First-principles data

| compound | symmetry | case | functional | remark | E_form (E_F at midgap) [eV] |
|---|---|---|---|---|---|
| Mg2SnSiAs4 | I-4 | Si vacancy, in the growth that favours it most | r2SCAN+rVV10 with HSE06 band edges | - | 1.88 |
| tetragonal ordered ZnTe0.2Se0.8 | I-4m2, No. 119 | substitutional vanadium on the Zn site, 4e position (0, 0, 0.19), grown under conditions most conducive to this defect | r2SCAN with HSE06 band edges | - | 1.15 |
| Cu2InGaS4 | I-4 | Mg on In's site, in the growth that favours it most | r2SCAN with HSE06 band edges | - | 0.12 |
| monoclinic germanium(II) sulfide | P21/m, No. 11 | Li_Ge, at the defect's most favorable μ limit | r2SCAN+rVV10 with HSE06 band edges | The perfect crystal gains by a distortion that a defect or a carrier set off in another calculation, so it is probably unstable at 0 K, and these numbers are for the undistorted form | 0.40 |